First-principles data

We ran r2SCAN + dilute-defect thermodynamics on an added Sc atom in Al2Sc [Fd-3m] (having taken the site of one Al, which it pushed off) (remark: not checked against measurements) and found that its effective energy of formation of the defect at low temperature, stoichiometric crystal is 4.74 eV.

When one excess Al atom in Al3Ni [Pnma, No. 62] (on a Ni site, having kicked out the Ni atom) is calculated with PBEsol + dilute-defect thermodynamics (remark: not checked against measurements), the effective energy of formation of the defect at low temperature, stoichiometric crystal is 2.07 eV.